{"formula": "4H-silicon carbide", "sg": "P6_3mc", "case": "Al–O defect pair (Al(Si)–O(i)), 4H polytype, charge 0, spin 1/2, on the quasi-cubic site of Si, about Cs symmetry, nucleus: C with 4 Si at 1.86 to 1.90 Å, 2.84 Å from the atom with the most spin, mean of 2 alike", "xc": "DD-PBE0 on HSE06 geometries", "isotropic ¹³C hyperfine coupling constant [MHz]": 17.7, "axial component b of the carbon-13 hyperfine tensor (A∥ = a + 2b) [MHz]": 4.07, "N↑ − N↓ in the atom's Voronoi cell [electrons]": 0.037}